{"formula": "gas-phase reaction ZrCp2Me2 + H2O → ZrCp2Me(OH) + CH4", "xc": "PBE0-D3(BJ)", "remark": "not checked against measurements", "reaction enthalpy at 298 K [kJ/mol]": -150.6, "reaction entropy at 298 K and 1 bar [J/(mol K)]": -8}
{"formula": "the gas-phase reaction Ru(chd)(CO)3 → Ru(chd)(CO)2 + CO", "case": "chd: 1,3-cyclohexadiene", "xc": "ωB97M(2)//PBE0-D3(BJ)", "remark": "the same calculation in ωB97M-V missed its lab check", "reaction enthalpy at 298 K [kJ/mol]": 173.0}
{"formula": "gas-phase reaction Zn(OEt)2 + HF → ZnF(OEt) + EtOH", "xc": "r²SCAN-D4//PBE0-D3(BJ)", "remark": "not checked against measurements", "reaction enthalpy at 298 K [kJ/mol]": -31.7}
{"formula": "gas-phase reaction Si(CH3)3(N(C(CH3)(NCH3))(CH3)) → CH3NC(CH3)NCH2 + SiH(CH3)3", "xc": "rev-vdW-DF2//PBE0-D3(BJ)", "remark": "not checked against measurements", "reaction enthalpy at 298 K [kJ/mol]": 164.4}
{"formula": "gas-phase reaction IrCl(cod) + NH3 → Ir(NH2)(cod) + HCl", "case": "cod: 1,5-cyclooctadiene", "xc": "CCSD(T)//PBE0-D3(BJ)", "remark": "not checked against measurements; a species has a lower, rearranged form", "reaction enthalpy at 298 K [kJ/mol]": 110.2}
{"formula": "gas-phase reaction NbO(NMe2)3 → Nb(O)H(NMe2)2 + MeN=CH2", "xc": "CCSD(T)//PBE0-D3(BJ)", "remark": "not checked against measurements", "reaction enthalpy at 298 K [kJ/mol]": 179.3}
{"formula": "gas-phase reaction RhH(CO)4 → Rh(CO)4 + H", "xc": "optB88-vdW//PBE0-D3(BJ)", "remark": "not checked against measurements", "reaction enthalpy at 298 K [kJ/mol]": 273.5}
{"formula": "the gas-phase reaction H2O → OH + H", "xc": "rev-vdW-DF2//PBE0-D3(BJ)", "remark": "not checked against measurements", "reaction enthalpy at 298 K [kJ/mol]": 503.0}